Calculated properties

With HSE06 ΔSCF on r²SCAN geometries, we obtain for a Ga atom (with a share of the trapped electrons; neighbours O at 1.83, 1.89 and 1.91 Å; nearest metal In at 2.66 Å; 1.68 Å from the defect) at an O vacancy (charge 0; the missing O was bonded to 1 In, 1 Ga and 1 Zn; nearest metals In at 1.6 Å, Ga at 1.7 Å, Zn at 2.2 Å, Zn at 3.0 Å and Ga at 3.6 Å) in InGaZnO4 in the amorphous state (remark: not checked against measurements; a learned potential made the glass) a ΔE_B(Ga 2p) with respect to the pristine-film Ga average of 0.05 eV.
With LAK ΔSCF on r²SCAN geometries, we obtain for a Ga atom (neighbours O at 1.86, 1.87, 1.93, 1.98 and 2.05 Å; nearest metal In at 3.00 Å) in a-In–Ga–Zn–O with cation ratio In:Ga:Zn = 3:1:1 (defect-free, quenched sample 2) (remark: not checked against measurements; a learned potential made the glass) a ΔE_B(Ga 2p) with respect to the pristine-film Ga average of -0.26 eV.